{"formula": "freestanding (100)-oriented tetragonal Hf₀.₅Zr₀.₅O₂ (P42/nmc) thin film with a thickness of 6 cation layers", "case": "indexed on a 3.6 × 3.6 × 5.2 Å cell, Hf and Zr in alternate planes, bare", "xc": "one-shot HSE06 on r2SCAN+rVV10 orbitals and geometries", "remark": "not checked against measurements; the film left that phase as it relaxed, and what it became depends on the search; the k-mesh can miss a band edge", "ionisation energy (mean of both faces) [eV]": 6.77, "electron affinity (mean of both faces) [eV]": 1.54, "theoretical band gap (counting any surface states) [eV]": 5.23}
{"formula": "freestanding ZrO₂ membrane with (101) faces and 8 cation layers, derived from the centrosymmetric Pbcn polymorph", "case": "indexed on a 5.0 × 5.6 × 5.2 Å cell, bare", "xc": "r2SCAN+rVV10", "remark": "not checked against measurements; the Pbcn crystal isn't quite a minimum; the film left that phase as it relaxed, and what it became depends on the search; the k-mesh can miss a band edge", "ionisation energy (mean of both faces) [eV]": 6.64, "electron affinity (mean of both faces) [eV]": 2.30, "theoretical band gap (counting any surface states) [eV]": 4.34}
{"formula": "6-cation-layer free-standing (0001) slab of hexagonal wurtzite GaN (P63mc)", "case": "2×2 cell, with 3 × (NH2⁻ added on the positive face and H⁺ added on the negative face) per 35 Å² cell", "xc": "r2SCAN+rVV10", "remark": "not checked against measurements; sensitive to the arrangement of H; the k-mesh can miss a band edge", "ionisation energy (polarization's positive face) [eV]": 5.65, "ionisation energy (polarization's negative face) [eV]": 4.23, "electron affinity (polarization's positive face) [eV]": 3.34, "electron affinity (polarization's negative face) [eV]": 1.91, "theoretical band gap (counting any surface states) [eV]": 2.32}
{"formula": "free-standing (10-10) film of 4 cation layers cut from hexagonal (P-3m1) La2O3", "case": "indexed on a 3.9 × 3.9 × 6.1 Å cell, bare", "xc": "r2SCAN+rVV10", "remark": "the same calculation in HSE06 missed its lab check; it may have no barrier to the lower form; only metastable; the k-mesh can miss a band edge", "ionisation energy (from the bulk band edge, face with the higher vacuum level) [eV]": 5.57, "ionisation energy (from the bulk band edge, face with the lower vacuum level) [eV]": 5.53}
{"formula": "a free-standing (111) film of 5 cation layers cut from monoclinic (P21/c) HfO2", "case": "with 1 × (O replaced by 2 F) on each face per 49 Å² cell", "xc": "one-shot HSE06 on r2SCAN+rVV10 orbitals and geometries", "remark": "not checked against measurements; the k-mesh can miss a band edge", "ionisation energy (mean of both faces) [eV]": 8.66, "electron affinity (mean of both faces) [eV]": 2.85, "theoretical band gap (counting any surface states) [eV]": 5.80}
{"formula": "free-standing (110) film of 8 cation layers cut from zinc blende (F-43m) AlN", "case": "indexed on a 4.4 × 4.4 × 4.4 Å cell, bare", "xc": "r2SCAN+rVV10", "remark": "the same calculation in HSE06 missed its lab check; the k-mesh can miss a band edge", "ionisation energy (from the bulk band edge, mean of both faces) [eV]": 6.47}
{"formula": "freestanding (100)-oriented film of rocksalt MgO (Fm-3m, 8 cation layers thick)", "case": "2×2 cell, with 2 × (O replaced by NH) on each face per 35 Å² cell", "xc": "r2SCAN+rVV10", "remark": "not checked against measurements; sensitive to the arrangement of H; the k-mesh can miss a band edge", "ionisation energy (mean of both faces) [eV]": 4.28, "electron affinity (mean of both faces) [eV]": 1.04, "theoretical band gap (counting any surface states) [eV]": 3.24}
{"formula": "10-cation-layer free-standing (112̄0) slab of hexagonal wurtzite ZnO (P63mc)", "case": "with 4 H2O taken up on each face per 29 Å² cell", "xc": "one-shot HSE06 on r2SCAN+rVV10 orbitals and geometries", "remark": "not checked against measurements; some molecules are loosely bound and turn easily; sensitive to the arrangement of H; the k-mesh can miss a band edge", "ionisation energy (mean of both faces) [eV]": 7.51, "electron affinity (mean of both faces) [eV]": 4.54, "theoretical band gap (counting any surface states) [eV]": 2.97}
{"formula": "a free-standing (11-20) film of 5 cation layers cut from α (corundum, R-3c) Ga2O3", "case": "indexed on a 5.0 × 5.0 × 13.4 Å cell, bare", "xc": "one-shot HSE06 on r2SCAN+rVV10 orbitals and geometries", "remark": "this method missed its lab check; the k-mesh can miss a band edge", "ionisation energy (from the bulk band edge, mean of both faces) [eV]": 9.16}
{"formula": "self-standing TiO₂(100) film of 6 cationic layers derived from the bulk brookite structure", "case": "indexed on a 9.2 × 5.4 × 5.1 Å cell, with 1 HF taken up on each face per 28 Å² cell", "xc": "HSE06 on r2SCAN+rVV10 geometries", "remark": "not checked against measurements; sensitive to the arrangement of H; the k-mesh can miss a band edge", "ionisation energy (mean of both faces) [eV]": 9.04, "electron affinity (mean of both faces) [eV]": 5.13, "theoretical band gap (counting any surface states) [eV]": 3.91}